First-principles data

At the rSCAN level, LiAlSe₂ (I4̄2d) shows a volume per atom of 23 Å3/atom.

According to DFT-r2SCAN, gallium incorporated on the aluminum sublattice (10-fold site) in LaAl (Cmcm) (1 in 16) has an energy of substitution of -0.5 eV.

According to r²SCAN+SOC, ordered Ga₀.₂₅Al₀.₇₅P₀.₂₅Sb₀.₇₅ (R3m) has an electronic DOS in a window of about ±0.4 eV centered on the Fermi energy of 0.035 states/eV per atom.

According to r²SCAN+D3(BJ), ordered YSc₂In₀.₅Ga₀.₅C (I4/mmm) has an E_form of -0.8 eV/atom.

At the MACE-MPA-0 (machine-learned potential) level, VCl3 (R-3) (remark: doubtful: it includes the strain energy of another functional's geometry) shows an E_form of -1.4 eV/atom. In the lab, it shows a formation enthalpy of -134 kcal/mol (298 K).

According to sX-LDA, a neutral yttrium monovacancy in K₂YSbTe₄ (P2/m) (32-atom cell) (remark: doubtful) has a net spin magnetisation per cell of 3 μ_B.

According to DFT-HSE06, CuSnZnMnSe4 (C2) has a theoretical band gap E_g of 0.0 eV.

At the DFT-PBEsol level, a neutral tantalum monovacancy in TaRuGe (P6̄m2) (36-atom cell) shows an electronic DOS in a window of about ±0.4 eV centered on the Fermi energy of 0.599 states/eV per atom.

At the r²SCAN+SOC level, the (001) surface plane of Ta₂Mo₂C₃ (C2/m) (15.6 Å film) shows a surface energy γ of 2.3 J/m2.

According to DFT-PBEsol, the (100) surface plane of orthorhombic EuF₃ (9.9 Å film) has a vacuum work function of 6.5 eV.

According to DFT-r2SCAN, AuSb (R-3m) has an E_form of 0.0 eV/atom.

According to DFT-PBEsol, the (010) surface of PbCd2SeTe2 (Cm) (9.0 Å film) has a surface energy γ of 0.2 J/m2.

According to r²SCAN+SOC, carbon incorporated on the boron sublattice in ZrCo₂BSi (I4mm) (1 in 5) (remark: doubtful: the average over energy may be far from the value at the Fermi level itself, and can even change the other way) has an electronic DOS in a window of about ±0.4 eV centered on the Fermi energy of 0.468 states/eV per atom.

According to SCAN+rVV10, a neutral gold monovacancy in AuNiSb (F4̄3m) (24-atom cell) has an electronic DOS in a window of about ±0.4 eV centered on the Fermi energy of 0.572 states/eV per atom.

At the DFT-HSE06 level, CdSr₃CaO₅ (Cm) shows a theoretical band gap E_g of 4.0 eV.

According to DFT-PBEsol, BeZn₄S₃Te₂ (R3m) (remark: without LO-TO splitting) has a highest optical phonon frequency at Γ of 503 cm^-1.

According to DFT-PBEsol, Fe substituting for Pt in PtAuAgZn (P4mm) (1 in 8) has an electronic DOS in a window of about ±0.4 eV centered on the Fermi energy of 0.358 states/eV per atom, a spin polarisation in the vicinity of the Fermi level of -20.56 %, a net spin magnetisation per cell of 2.882 μ_B and a maximum spin magnetic moment on a single atom of 2.873 μ_B.

According to DFT-r2SCAN, NbV₆Mo₂ (C2/m) has a volume per atom of 14 Å3/atom.

At the MACE-MPA-0 (machine-learned potential) level, a neutral Te vacancy (site 2 of 6) in TiMoSeTe3 (P3m1) (36-atom cell, from the pure elements) (remark: doubtful: it includes the strain energy of another functional's geometry) shows a formation energy E_f of 0.7 eV.

At the HSE03 level, Ni₃Se₄O₁₀Cl₂ (C2/m) (remark: not the ground state) shows a theoretical maximum bandgap in the neighbourhood of the Fermi energy of 4.202 eV, a theoretical electronic gap between occupied and empty levels of 4.202 eV and a maximum spin magnetic moment on a single atom of 1.745 μ_B.

At the SevenNet-0 (machine-learned potential) level, CaIrAl₃Ga₃ (P4mm) shows a transverse sound velocity v_t of the polycrystalline aggregate of 1.699 km/s and an elastic Debye temperature θ_D of 214.0 K.

At the DFT-PBEsol level, ordered Ba₀.₅Sr₀.₅CuO₄ (P1) (remark: doubtful: it relaxed to a cell whose proportions differ from the given one's by over 8%) shows an orientationally averaged effective hole mass (harmonic average) of 2.617 mₑ and a mixing energy relative to BaCuO₄ and SrCuO₄ in the P1̄ structure of 5.146 meV atom⁻¹.

At the HISS level, the (100) surface plane of In₃BiTe₄ (I4/mmm) (12.5 Å film) (remark: doubtful) shows an electronic DOS in a window of about ±0.2 eV centered on the Fermi energy of 0.375 states/eV per atom.

According to MACE-MPA-0 (machine-learned potential), the (110) surface of Ta4NbMo5 (P4/mmm) (6.8 Å film) has a surface energy γ of 2.7 J/m2.